compound & space group & method & remark & enthalpy of mixing ΔH$_{mix}$ from the P4/mmm end members Sc$_3$Ru$_2$Tl and Sc$_3$Ir$_2$Tl [meV per atom] \\
\hline
Sc$_6$Ir$_3$RuTl$_2$ & I4mm, No. 107 & vdW-DF & doubtful: it includes the strain energy of another functional's geometry & -11.28 \\